According to Tersoff (force field), a sheet of BC15 (far pair) has a pairwise interaction energy ΔE_int (positive = repulsive) of -0.024 eV.
According to DFT (PBE), Ni3CoSi8 (Pm-3m) (remark: doubtful) has a DOS within ~0.4 eV of EF of 0.184 states/eV per atom and a ΔE_mix vs. Fm-3m NiSi2 and Fm-3m CoSi2 of -31.08 meV atom⁻¹.